Compound & System & Functional & Remark & Δ$_{r}$G(25 °C) [kJ/mol] \\
\hline
reaction HCl + Se(GeH$_{3}$)(GeH$_{2}$OH) → SeH(GeH$_{3}$) + GeH$_{2}$Cl(OH) in aqueous solution & non-ionized species at 1 mol·L⁻¹ in pure water, solvent not modeled explicitly & DLPNO-CCSD(T)/CBS//B3LYP-D4 plus ωB97M-V/SMD solvation & checked against only a few measurements & -19.8 \\
formation of SiF$_{3}$(OC(O)(CH$_{3}$)) and SiH$_{3}$(OH) from CH$_{3}$COOH and SiF$_{3}$(OSiH$_{3}$) in water & non-ionized species at 1 mol·L⁻¹ in pure water, solvent not modeled explicitly & PBE0-D3(BJ)/SMD//B3LYP-D4 & checked against only a few measurements & 43.6 \\
reaction SiH$_{3}$(CH$_{3}$) + H$_{2}$O → SiH$_{2}$(OH)(CH$_{3}$) + H$_{2}$ in aqueous solution & non-ionized species at 1 mol·L⁻¹ in pure water, solvent not modeled explicitly & PBE0-D3(BJ)/SMD//B3LYP-D4 & checked against only a few measurements & -58.2 \\